{"formula": "reaction Ru(EtCp)2* → Ru(cyclo[C(CHCH3)CHCHCHCH])(EtCp)* + H* on Ru(0001) precovered with 1.3 (EtCp) per nm²", "case": "simulation cell of 1.59 nm² in the surface plane", "xc": "harmonic transition-state theory on r2SCAN+rVV10//rev-vdW-DF2", "remark": "the same calculation in rev-vdW-DF2 missed its lab check on clean surfaces' barriers; may be too fast, as any rise to the separated fragments isn't counted", "lg(k_fwd/s⁻¹) at 200 °C": 8.7, "lg(k_fwd/s⁻¹) at 300 °C": 9.5, "lg(k_fwd/s⁻¹) at 400 °C": 10.0}